Simulation summary

Compound  Symmetry  Theory  ΔE_f [eV atom⁻¹]
Hf-Zr-Ni-Ga compound Hf2ZrNi3Ga3  Amm2  PET-OMat-S (machine-learned potential)  -0.64
Zr6N5 (zirconium nitride)  C2/m  DFT (PBEsol)  -1.81
Bi3As5Te6  Pm  PET-OMat-S+D3(BJ) (machine-learned potential)  -0.04
Pt-Pd-Cu compound PtPdCu2  Fm-3m  PET-OMat-S (machine-learned potential)  -0.12
ordered Li3AcAs0.5P1.5  Cm  r²SCAN+D3(BJ)-ATM  -1.16
Fe-Ga compound Fe3Ga2  R-3m  DFT (PBEsol)  -0.13
CaPtSi (calcium platinum silicide)  P213  SevenNet-l3i5 (machine-learned potential)  -0.98
SrLa2S2F4  I4/mmm  DFT (PBEsol)  -3.42